DFT results

oxygen vacancy (V_O) close to the interface between amorphous HfO2 and amorphous In2O3, a-HfO2 side, 0.0 Å from interface 1, local coordination 3 Hf + 1 In
functional: TASK
remark: one site in one model; shallow levels aren't counted; a lower structure may be missing
q for E_VBM ≤ EF ≤ E_CBM in a-In2O3: 2 e

aqueous cleavage of the Ti-N bond of Ti(NH2)3-NHTi(NH2)3 (a cluster model of a nitrogen-rich nitride of Ti) by HO2⁻ (keeping its O-O bond), direct mechanism with no adduct intermediate, 3 additional explicit waters, etchant concentration 1 mol/L
functional: ωB97M-V/SMD//B3LYP-D4
remark: this method missed its lab check; the metal has fewer neighbors than in many solids, so may react far more easily than its film; the metal may hold too few waters; ωB97M-V's barriers on metals are below measured ones; forms with a further bridge, which can be much lower, were left out
gas-phase electronic contribution to the activation free energy at 25 °C: -38.9 kJ/mol
continuum solvation contribution to the Gibbs energy of activation at 25 °C: 76.3 kJ/mol
vibrational zero-point term in the activation Gibbs energy at T = 25 °C: -10.5 kJ/mol
finite-temperature enthalpy correction to the Gibbs free energy barrier (without ZPVE) at 25 °C: -0.1 kJ/mol
−TΔS contribution to ΔG‡ at 25 °C: 1.8 kJ/mol